Calculated properties

aqueous [B(OH)F2-F]⁻, before any attack on the bond shown by the dash by ωB97M-V/SMD//B3LYP-D4 → Wiberg bond order (WBO) of the boron–fluorine bond to the leaving group 0.69, charge of the central B in Knizia's intrinsic atomic orbital scheme 1.08 e, IAO charge on the leaving F -0.54 e, highest occupied molecular orbital (HOMO) energy -10.934 eV, lowest unoccupied molecular orbital (LUMO) energy (state may be diffuse) 0.802 eV